Simulation summary

ωB97X-D3(BJ) gives the gas-phase protolysis Al(N(CH3)2)3 + HCl → Al(N(CH3)2)2Cl + HN(CH3)2 a reaction entropy change ΔS at 298 K and a pressure of 1 bar of 39.9 J/(mol K) and a ZPE correction to ΔH_rxn of 13.8 kJ/mol.

ωB97X-D3(BJ) predicts that the gas-phase reaction Ru(EtCp)2 + Si(OH)(NH2)3 → Ru(OSi(NH2)3)(EtCp) + EtCpH (second reactant: a molecular model of a silanol on nitride; surface modeled: silicon nitride; EtCpH: 1-ethylcyclopentadiene) (remark: the new group bends back onto the metal, which a surface may not allow) has a reaction entropy change ΔS at 298 K and a pressure of 1 bar of 16.2 J/(mol K) and a ZPE correction to ΔH_rxn of -1.7 kJ/mol.

ωB97X-D3(BJ) predicts that the gas-phase reaction Mo(MeCp)(CO)(NO) + HOSiH2OSiH2OH → MoH(OSiH2OSiH2OH)(MeCp)(CO)(NO) (second reactant: a molecular model of a pair of neighbouring silanols; surface modeled: silica) has a reaction entropy change ΔS at 298 K and a pressure of 1 bar of -213.1 J/(mol K) and a ZPE correction to ΔH_rxn of 0.3 kJ/mol.

ωB97X-D3(BJ) predicts that the gas-phase ligand exchange SiBr4 + AlH3 → SiHBr3 + AlH2Br has a reaction entropy change ΔS at 298 K and a pressure of 1 bar of 30.7 J/(mol K) and a ZPE correction to ΔH_rxn of 8.3 kJ/mol.

ωB97X-D3(BJ) predicts that the gas-phase reaction Ru(C2H5)Cp(CO)2 + SiF(OSiH3)3 → RuCpF(CO)2 + Si(OSiH3)3(CH2CH3) (second reactant: a molecular model of a fluoride; surface modeled: silica) has a reaction entropy change ΔS at 298 K and a pressure of 1 bar of 13.1 J/(mol K) and a ZPE correction to ΔH_rxn of -3.3 kJ/mol.

ωB97X-D3(BJ) gives the gas-phase abstraction AlH(CH3)2 + H → Al(CH3)2 + H2 a reaction entropy change ΔS at 298 K and a pressure of 1 bar of 9.9 J/(mol K) and a ZPE correction to ΔH_rxn of 7.3 kJ/mol.

ωB97X-D3(BJ) gives the gas-phase reaction HfI4 + cyclo[OSiH2OSiH2] → Hf(OSiH2OSiH2I)I3 (second reactant: a molecular model of a siloxane ring of two Si; surface modeled: silica) (remark: the new group bends back onto the metal, which a surface may not allow; the bond is only partly broken in the product) a reaction entropy change ΔS at 298 K and a pressure of 1 bar of -139.5 J/(mol K) and a ZPE correction to ΔH_rxn of 2.4 kJ/mol.

ωB97X-D3(BJ) gives the oxidative addition reaction RhCl(CO) + N2H4 → Rh(NH2)2Cl(CO) in the gas phase a reaction entropy change ΔS at 298 K and a pressure of 1 bar of -170.1 J/(mol K) and a ZPE correction to ΔH_rxn of 3.7 kJ/mol.

ωB97X-D3(BJ) predicts that gas-phase silyl group transfer between MoO2Cl2 and Si2Cl6 producing MoO2(SiCl3)Cl and SiCl4 (remark: a species has a lower, rearranged form) has a reaction entropy change ΔS at 298 K and a pressure of 1 bar of 4.9 J/(mol K) and a ZPE correction to ΔH_rxn of -0.7 kJ/mol.

ωB97X-D3(BJ) predicts that the gas-phase reaction WCl5 + SiH(OSiH3)3 → W(Si(OSiH3)3)Cl4 + HCl (second reactant: a molecular model of a hydride; surface modeled: silica) (remark: the new group bends back onto the metal, which a surface may not allow) has a reaction entropy change ΔS at 298 K and a pressure of 1 bar of -41.0 J/(mol K) and a ZPE correction to ΔH_rxn of -3.6 kJ/mol.

ωB97X-D3(BJ) gives the gas-phase insertion Pt(MeCp)(CH3)3 + SiH2 → Pt(SiH2CH3)(MeCp)(CH3)2 a reaction entropy change ΔS at 298 K and a pressure of 1 bar of -175.6 J/(mol K) and a ZPE correction to ΔH_rxn of 17.9 kJ/mol.

ωB97X-D3(BJ) gives the gas-phase ligand exchange CuCl + Zn(C2H5)2 → Cu(C2H5) + Zn(C2H5)Cl a reaction entropy change ΔS at 298 K and a pressure of 1 bar of 7.0 J/(mol K) and a ZPE correction to ΔH_rxn of 0.9 kJ/mol.

ωB97X-D3(BJ) gives the gas-phase reaction Ru(C2H5)Cp(CO)2 + cyclo[OSiH2OSiH2] → Ru(OSiH2OSiH2CH2CH3)Cp(CO)2 (second reactant: a molecular model of a siloxane ring of two Si; surface modeled: silica) a reaction entropy change ΔS at 298 K and a pressure of 1 bar of -146.1 J/(mol K) and a ZPE correction to ΔH_rxn of 1.2 kJ/mol.

ωB97X-D3(BJ) predicts that the gas-phase oxidative addition CoCp(CO) + SiH4 → CoH(SiH3)Cp(CO) has a reaction entropy change ΔS at 298 K and a pressure of 1 bar of -161.2 J/(mol K) and a ZPE correction to ΔH_rxn of 12.6 kJ/mol.

ωB97X-D3(BJ) gives the gas-phase protolysis Ir(C2H4)2Cp + N2H4 → Ir(NH2NH)(C2H4)2 + CpH a reaction entropy change ΔS at 298 K and a pressure of 1 bar of 7.9 J/(mol K) and a ZPE correction to ΔH_rxn of -3.7 kJ/mol.

ωB97X-D3(BJ) gives the gas-phase reaction Ru(C2H5)Cp(CO) + SiF(OH)(OSiH3)2 → RuH(OSiF(OSiH3)2)(C2H5)Cp(CO) (second reactant: a molecular model of a silanol beside a fluoride; surface modeled: silica) (remark: a species has a lower, rearranged form) a reaction entropy change ΔS at 298 K and a pressure of 1 bar of -208.5 J/(mol K) and a ZPE correction to ΔH_rxn of 5.6 kJ/mol.